Computed values

| Formula | Symmetry | Case | Method | Result |
|---|---|---|---|---|
| C10H10Cl4N2Pt | C2/m | at 3 GPa | r²SCAN+D3(BJ) | distance from hydrogen to the furthest atom in its first coordination sphere 1.080 Å; ΔV/V -10.31 % |
| PbSi8C | R3m | - | r²SCAN+SOC | formation energy from the elements 0.37 eV/atom |